Q: What does r2SCAN+rVV10 give for a single Cu adatom on W(110) with 0.25 ML Ge substituted into the top layer (remark: the added element's arrangement is assumed)?
A: The distance to the nearest Ge atom (at the easiest hop's saddle) is 2.36 Å, the height above the clean surface's outermost atom (at the easiest hop's saddle) is 1.68 Å, the Bader charge (at the easiest hop's saddle) is -0.10 e and the magnitude of its Hirshfeld spin moment (at the easiest hop's saddle) is 0.00 μB.

Task: estimate the r2SCAN+rVV10 result for a single Cu adatom on Ta(110) with 0.25 ML Ge substituted into the top layer (remark: a lower site may have been missed; the clean slab's structure differs between functionals; the added element's arrangement is assumed).
Answer: distance to the nearest Ge atom (at its lowest site) 2.40 Å, height above the clean surface's outermost atom (at its lowest site) 1.48 Å, Bader charge (at its lowest site) -0.44 e and magnitude of its Hirshfeld spin moment (at its lowest site) 0.00 μB